Calculated properties

Formula, Space group, Theory, Mean Bader basin volume V_Bader of Pd [Å3], Mean Bader basin volume V_Bader of In [Å3], Mean Bader basin volume V_Bader of Sn [Å3]
Pd9In2Sn, P4/mmm, r2SCAN, 16.4, 14.7, 15.3